First-principles data

| Formula | Method | Energy relative to the starting structure [eV] |
|---|---|---|
| Si: silicon with 2 B and 1 F added, and 1 Si removed, in charge state −1, structure 238e22 | PBEsol | -0.48 |
| GaN: GaN with 2 C and 1 Si added, and 1 Ga and 1 N removed, in charge state +2, structure 9b0b93 | DFT (r2SCAN) | -1.01 |
| MoS2: monolayer MoS2 with 1 C and 1 H added, and 3 S removed, structure 7f2543 | PBEsol | -0.34 |
| In2O3: In2O3 with 1 F and 2 H added, structure 1f0eb1 | PBEsol | 0.28 |
| AlN: AlN with 1 C, 1 Sc and 3 H added, and 1 Al removed, structure ff4498 | DFT (r2SCAN) | -3.95 |
| Al2O3: α-Al2O3 with 1 Al and 1 H added, in charge state +2, structure 3b62cb | PBEsol | 0.88 |
| HfO2: monoclinic HfO2 with 2 Al added, and 2 Hf and 1 O removed, structure 6f78ec | PBEsol | -0.08 |
| MgO: MgO with 1 C, 1 O and 3 H added, and 1 Mg removed, in charge state +1, structure 2b8789 | PBEsol | -0.14 |
| InSe: monolayer InSe with 2 O added and 1 Se removed, structure da104c | PBEsol | -0.40 |
| SiO2: α-quartz with 1 O and 1 P added, and 1 Si removed, in charge state +1, structure 67db87 | PBEsol | 2.29 |
| Cu: the Cu(100) surface with 1 Cu, 1 O and 1 H added, structure c09519 | PBEsol | 0.04 |
| GaAs: the GaAs(110) surface with 1 O, 1 S and 2 H added, structure cdd21f | PBEsol | -1.75 |
| C: diamond with 4 H added, in charge state −1, structure dd8465 | PBEsol | -1.70 |
| Ru: the Ru(0001) surface with 3 N and 3 H added, and 1 Ru removed, structure 2b33dc | PBEsol | -1.08 |
| TiN: the TiN(001) surface with 1 Cl and 2 O added, and 1 N removed, structure 1024c0 | DFT (r2SCAN) | -0.28 |
| SiC: 4H-SiC with 1 Al and 3 C added, and 3 Si removed, structure 13f88c | PBEsol | -12.46 |
| BN: monolayer hexagonal BN with 3 C added and 1 N removed, structure bc6b81 | PBEsol | -0.49 |
| InP: the InP(110) surface with 1 Cl, 1 S and 2 H added, structure d870d7 | PBEsol | -0.95 |